Calculated properties

Calculations on Na2BaO3 (space group P6_3mc) with the Bethe-Salpeter equation (on r²SCAN's bands) yield a Bethe-Salpeter binding energy E_b of the first singlet exciton of 2.121 eV, an energy of the first bright exciton relative to the lowest singlet exciton of 0.000 meV, a total oscillator strength of the lowest bright exciton of 0.11 per nm³, an oscillator strength of the first bright exciton along its strongest polarization direction of 0.2 per nm³ and an exciton singlet–triplet splitting of 1039.9 meV.